Simulation summary

Task: estimate the scalar-relativistic ωB97M-V result for a single gas-phase pair of neutral S and Nb atoms (spin-polarized (unrestricted), lowest state found) (remark: unlike r2SCAN's).
Answer: net number of unpaired spins (0.25 Å apart) 1, net number of unpaired spins (0.3 Å apart) 1, net number of unpaired spins (0.35 Å apart) 1 and net number of unpaired spins (1.2 Å apart) 3

Q: What does LDA on rescaled PBEsol geometries give for the step along [011] on the Al-ended (100) surface of NiAl [Pm-3m] (unreconstructed, one layer high, from the vicinal (5 -1 1) surface with terraces 10.1 Å wide, second lowest-energy edge termination in PBEsol at midway chemical potentials, whose least coordinated atom is Al with 6 neighbours, stoichiometric) (remark: such dipoles came out smaller than the few measured ones)?
A: The step dipole moment per period (positive if it lowers the work function) is 0.059 D.

Q: What does optB88-vdW on rev-vdW-DF2 geometries give for an ordered monolayer of the thiol C6H6S (R-SH → RS* + H*, R = phenyl, H* on a surface anion) on bare (001)-oriented monoclinic HfO2 surface (3.79 molecules/nm², 2 per cell) (remark: not checked against measurements)?
A: The reaction energy per molecule (from the uncoated surface and the gas, negative if favourable) is -1.81 eV.

Task: estimate the r²SCAN + transition-state theory with r²SCAN vibrations result for the Rh vacancy on Rh/Si-terminated B20 RhSi(100) (ideal cut, lowest-energy termination) (remark: this method missed its lab check on pure metals' adatoms).
Answer: log10 of the defect's own diffusion coefficient in cm²/s at 300 °C (along the faster of two perpendicular surface axes) -19.8, log10 of the surface mass-transport diffusivity δD in cm³/s at 100 °C (along the faster of two perpendicular surface axes, stoichiometric crystal) -51.7, log10 of the surface mass-transport diffusivity δD in cm³/s at 300 °C (along the faster of two perpendicular surface axes, stoichiometric crystal) -36.5 and log10 of the surface mass-transport diffusivity δD in cm³/s at 400 °C (along the faster of two perpendicular surface axes, stoichiometric crystal) -32.3

Task: estimate the PBEsol on r²SCAN+rVV10 geometries result for a free-standing (100) film of 6 cation layers cut from monoclinic (P21/c) Hf0.5Zr0.5O2 (Hf and Zr in alternate planes, 2×1 cell, bare) (remark: not checked against measurements).
Answer: surface energy (mean of both faces) 1.70 J/m², energy relative to the bulk monoclinic (P21/c) phase 484.3 meV per cation and magnitude of the difference between its faces' vacuum levels 0.00 eV

Q: What does r²SCAN+rVV10 give for Cu adatom on freestanding 1H-MoS2 (monolayer, ε = 4% biaxial tension) with one S vacancy on each side, nearest to each other (relaxed adsorption geometry) (remark: this method missed its lab check)?
A: The distance from the sheet's mid-plane is 1.80 Å.

Task: estimate the LAK on r²SCAN geometries result for an O atom (bonded to 2 In and 2 Zn; to 2 In and 1 Zn without the defect; 3.79 Å from the defect) at an O vacancy holding one H (charge -1; as H on metal; the missing O was bonded to 4 Zn; nearest metals Zn at 1.3 Å, Zn at 1.7 Å, Zn at 1.7 Å, Zn at 2.8 Å and In at 3.3 Å) in amorphous In-Zn oxide (In:Zn = 1:3) (remark: such values missed their lab check; a learned potential made the glass; it may ionize in a larger cell; metals trap two of the electrons, and in HSE06 such forms are almost never as stable as charge +1; includes a lasting rearrangement of the glass).
Answer: quadrupole coupling C_Q of ¹⁷O 3.37 MHz

Task: estimate the r²SCAN-D4//ωB97X-D3(BJ) result for electron-impact cracking of CHI3 gas to CI3⁺ + H + 2e⁻.
Answer: thermochemical threshold energy at 0 K 11.06 eV

Task: estimate the ωB97M-V//ωB97X-D3(BJ) result for the gas-phase dissociation NO⁺ → N + O⁺ (remark: not checked against measurements; unsure, as CCSD(T) disagrees).
Answer: dissociation energy at 0 K 11.00 eV

Task: estimate the r²SCAN+rVV10 result for a neutral As atom on Si's site in clean silicon (001) surface with a 2×1 reconstruction (cell cross-section 2.36 nm² parallel to the surface).
Answer: mean length of the As atom's bonds to the host (in the sixth atomic layer) 2.42 Å and mean length of the As atom's bonds to the host (in the ninth atomic layer) 2.42 Å

Task: estimate the r²SCAN+rVV10 result for Co(CO)3(NO) adsorbed on α-quartz SiO2(0001) with 9.7 geminal silanols per nm² (coverage 0.70 per nm², intact) (remark: this method missed its lab check).
Answer: adsorption energy (negative if bound) -0.51 eV

Task: estimate the rev-vdW-DF2 result for the dehydrogenation of H2O* to OH* by adsorbed N,N'-dimethylacetamidinate to form the adsorbed amidine on Ru(0001) (HMe-amd: N,N'-dimethylacetamidine, Me-amd: N,N'-dimethylacetamidinate).
Answer: O-H distance in the transition state (breaking bond) 1.22 Å, N-H distance in the transition state (forming bond) 1.29 Å, magnitude of the transition state's imaginary frequency (rigid slab) 870 cm-1, net Bader charge on the adsorbate in the transition state -0.60 e and zero-point correction to the forward barrier -0.09 eV

Q: What does r²SCAN give for Pt2CuIn [P4/mmm] (r2SCAN structure)?
A: The product ρλ of resistivity and mean free path (constant mean free path, along a) is 18.3 ×10⁻¹⁶ Ω m², the product ρλ of resistivity and mean free path (constant mean free path, along c) is 11.4 ×10⁻¹⁶ Ω m² and the product ρλ of resistivity and mean free path (constant mean free path, from the conductivity's mean over directions) is 15.2 ×10⁻¹⁶ Ω m².

Task: estimate the r²SCAN+rVV10 result for the reaction N-GaMe2* + NH2 → N-GaMe(CH2)* + NH3 (hydrogen abstraction by a radical; following N-H* + GaMe3 → N-GaMe2* + CH4; the grafted Ga is bonded to one N and one NH2 of the surface) on GaN(10-10) with every surface Ga capped by one NH2 and every surface N by one H (calculated in a cell of 0.99 square nanometers).
Answer: highest occupied level of the slab (after the step, with any gaseous product gone, relative to vacuum) -5.16 eV, lowest unoccupied level of the slab (after the step, with any gaseous product gone, relative to vacuum) -2.62 eV and change in the cell's outward dipole (after the step, with any gaseous product gone, from the surface before the step) 0.00 e Å

Task: estimate the RPBE ΔSCF on r²SCAN+rVV10 geometries result for a surface Ir atom (bonded to 9 Ir, and to 2 C of the adsorbate; 1.0 Å below the adsorbate-free surface's top heavy atom) beside intact adsorbed C2H4 on Ir(111), with a quarter layer of O in fcc hollows (2×2) (coverage 0.98 per nm²).
Answer: core-level Ir 4f7/2 binding energy (from the Fermi level, calibrated to one measured line) 60.51 eV and core-level Ir 4f7/2 binding-energy shift (relative to the substrate's own line) -0.30 eV

Task: estimate the r²SCAN result for the point defect Co_i in rutile TiO2.
Answer: Bader charge of the Co atom (defect charge +4) 1.61 e, Bader charge of the Co atom (defect charge +3) 1.43 e, Bader charge of the Co atom (defect charge +2) 1.22 e and Bader charge of the Co atom (defect charge +1) 1.06 e

Task: estimate the HSE06 on r²SCAN geometries result for an O atom (bonded to 3 In and 1 Zn; 3.20 Å from the defect) at an O vacancy (charge +2; the missing O was bonded to 1 In and 2 Zn; nearest metals Zn at 2.2 Å, In at 2.6 Å, Zn at 2.9 Å, Zn at 3.2 Å and In at 3.2 Å) in amorphous In-Ga-Zn-O (In:Ga:Zn = 3:1:2) (remark: such values missed their lab check; a learned potential made the glass).
Answer: quadrupole coupling C_Q of ¹⁷O 3.07 MHz

Task: estimate the r²SCAN+rVV10 result for HfCl4 adsorbed on bare Co(0001) surface (cell footprint 0.84 nm²).
Answer: shortest distance from the molecule's Hf to the surface's Co 2.31 Å, shortest distance from the molecule's Cl to the surface's Co 2.52 Å, elongation of the molecule's most stretched Hf-Cl bond on adsorption 11 % and net Bader charge of the adsorbed molecule -0.55 e

Task: estimate the HSE06 result for Sb on Te's site in ZnTe [F-43m] (remark: spin-orbit coupling matters here, and is left out; not converged with the cell's size; not checked against measurements).
Answer: transition level above valence band (0/-1) 0.46 eV and transition level below conduction band (0/-1) 1.86 eV

Q: What does rev-vdW-DF2//r²SCAN+rVV10 give for the reaction NH3(g) → N(surface) + 3/2 H2(g) on molybdenum (100) surface, bare before adsorption, with 10.1 × 10¹⁴ N atoms/cm² adsorbed (simulation cell with a 0.79 nm² cross-section parallel to the surface) (remark: r2SCAN+rVV10 missed its lab check; a rebuilt layer, which a real surface needn't reach; r2SCAN+rVV10's magnetism here may be an artefact)?
A: The mean reaction energy (from zero up to this coverage) is -1.20 eV.

Task: estimate the r²SCAN-D4//ωB97X-D3(BJ) result for the fragmentation of gaseous CHF2CH2 into CHF2 and CH2⁻ upon electron capture (parent molecule: 2,2-difluoroethyl radical) (remark: not checked against measurements).
Answer: thermochemical threshold energy at 0 K 3.63 eV

Q: What does r²SCAN give for a Ge dangling bond (backed by three Ge) with added H near the interface of SiO2 on Ge(001) (0.7 Å into the Ge from interface 1) (remark: one site in one model; a lower structure may be missing; not checked against measurements)?
A: The passivation reaction energy (negative if exothermic) exchanging atoms with H2 molecules (Fermi level at mid-gap of Ge) is -0.41 eV.

Task: estimate the B2GP-PLYP-D3(BJ)//ωB97X-D3(BJ) result for gaseous Cu(OH)2 (name: dihydroxocopper) (remark: not checked against measurements).
Answer: vertical ionization energy 10.01 eV and adiabatic ionization energy 9.83 eV

Task: estimate the HSE06 result for interstitial hydrogen close to the interface of a HfO2/SiO2 bilayer on (001)-oriented Si0.75Ge0.25 biaxially strained to the Si lattice constant (within Si0.75Ge0.25 at 0.5 Å from interface 4, formed by its lower (001) surface and SiO2, with bonds to 1 Si and 1 Si in charge states +1 and -1, respectively) (remark: one site in one model; this method missed its lab check).
Answer: isotropic Si-29 hyperfine coupling of the atom with the most spin (charge state 0) -149.3 MHz